Computed values

Formula  Space group  Case  Functional  Calculated lowest direct bandgap [eV]  Reciprocal of the direction-averaged inverse hole effective mass [m0]  Strain energy [meV per atom]  Mean in-plane stress σ∥ (positive = tensile) [GPa]
SiSe₂ (silicon diselenide)  P3̄m1, trigonal  +2.25% biaxial strain in the (0001) plane  HSE06+D3  1.867  0.387  13.10  4.166